Simulation summary

At the HSE06 on r2SCAN geometries level, an O atom (bonded to 3 In and 1 Ga; 2.85 Å from the defect) at interstitial H (charge -1; as a hydroxyl; nearest metals Ga at 2.6 Å, Zn at 2.6 Å, Zn at 2.8 Å, In at 2.9 Å and In at 3.1 Å) in InGaZnO4 in the amorphous state (remark: such values missed their lab check; a learned potential made the glass; metals trap two of the electrons, and in HSE06 such forms are almost never as stable as charge +1) shows a ¹⁷O quadrupole coupling C_Q (eQV_zz/h) of 2.76 MHz.
According to r2SCAN meta-GGA, an O atom (bonded to 3 In; 3.04 Å from the defect) at an O vacancy holding one H (charge -1; as H on metal; the missing O was bonded to 3 In; nearest metals In at 1.8 Å, In at 1.9 Å, In at 2.2 Å, In at 3.5 Å and In at 3.5 Å) in In2O3 in the amorphous state (remark: such values missed their lab check; a learned potential made the glass; it may ionize in a larger cell; metals trap two of the electrons, and in HSE06 such forms are almost never as stable as charge +1) has a ¹⁷O quadrupole coupling C_Q (eQV_zz/h) of 5.24 MHz and a quadrupolar asymmetry of 0.17.